VTa₂N₃ (space group P6̄2c), at the lattice parameters of Ta₂NbN₃ by r²SCAN-L => calculated band gap 0.00 eV
CoBi2O6 (space group P-31m) by SevenNet-l3i5 (machine-learned potential) => lowest optical phonon at the zone centre (negative if imaginary) 37.94 cm⁻¹
GaAlIn₄P₄Sb₂ (space group P1) by DFT-HSE06 (remark: without LO-TO splitting) => highest zone-center phonon frequency 415 cm-1
CuZn₃ (space group I4/mmm), at the lattice parameters of Au₃Cu by DFT-HSE06 (remark: without LO-TO splitting) => highest zone-center phonon frequency 127 cm-1